Q: What does r²SCAN+rVV10 give for KBaCrS₄ (P2₁/m, no. 11)?
A: The magnitude of the Ba quadrupole coupling constant is 28.2 MHz, the max. NQR freq. (Ba) is 14.7 MHz, the Vzz(Cr) is 3.72 ×10²¹ V/m², the (Vxx − Vyy)/Vzz at the Cr site is 0.03, the magnitude of the Cr quadrupole coupling constant is 13.5 MHz and the max. NQR freq. (Cr) is 6.74 MHz.

Q: What does DFT (r2SCAN) give for AgCdCr₄Se₈ (F4̄3m, no. 216) (remark: metallic, and in good metals electrons carry most of the heat)?
A: The bulk-to-shear modulus ratio is 3.91, the longitudinal sound velocity is 4.11 km/s, the vt is 1.80 km/s, the average acoustic velocity is 2.03 km/s, the Debye characteristic temperature is 215 K and the amorphous limit of the lattice thermal conductivity is 0.54 W/m-K.